Crystal & Symmetry & System & Method & Remark & Result \\
\hline
cubic indium oxide & - & N interstitial (N_i), charge +2, spin 1/2, about C1 symmetry, nucleus: In with 5 O at 2.08 to 2.20 Å, 3.49 Å from the atom with the most spin & r2SCAN on HSE06 geometries & - & quadrupole coupling eQVzz/h of ¹¹⁵In 141 MHz; net spin on the atom (in its Voronoi cell) 0.002 electrons \\
rhombohedral bismuth selenide & - & substitutional Sr impurity at the Bi site (SrBi) & r2SCAN+rVV10 with HSE06 band edges + a hydrogenic model with r2SCAN's band mass & spin-orbit coupling matters here, and is left out; this method missed its lab check & transition level above valence band (0/-1) 0.00 eV; transition level below conduction band (0/-1) 0.81 eV \\
α-cristobalite SiO2(101) (4.9 single Si–OH per nm²) modified with HF at 4.9 nm⁻² & - & recoil ejection of F from the surface, kick along the outward normal to the F atom, which has no covalent bonds to the surface and lies 1.97 Å below the highest atom, 1.63 nm² cell at 0 K, one trajectory after a recoil of 3.608 eV, the departing fragment being the kicked atoms with any ligands that hung on them, less any that have broken away & r2SCAN molecular dynamics & may be off, as the trajectory didn't conserve energy well & rise of the departing fragment (at 8.79 fs) 0.50 Å; rise of the departing fragment (at 23.79 fs) 1.03 Å; rise of the departing fragment (at 39.16 fs) 1.53 Å; rise of the departing fragment (at 53.6 fs) 2.01 Å; rise of the departing fragment (at 68.94 fs) 2.53 Å; rise of the departing fragment (at 84.17 fs) 3.03 Å \\
ZnS & F-43m & N on S's site at the perfect screw dislocation, Burgers vector 1/2⟨110⟩, line along ⟨110⟩, core structure: shuffle set, in the middle of a six-membered ring, one defect per 15.2 Å of line & HSE06 on r2SCAN geometries & not checked against measurements & most stable charge state (at the core, Fermi level at mid-gap) -1 e; most stable charge state (in the bulk, Fermi level at mid-gap) -1 e; transition level above the bulk valence band (+1/-1, at the core) 0.80 eV; transition level above the bulk valence band (0/-1, in the bulk) 0.15 eV \\